Simulation summary

Tl2InSbS4 in P-42m; PW91; orientationally averaged effective hole mass (harmonic average) 0.651 m0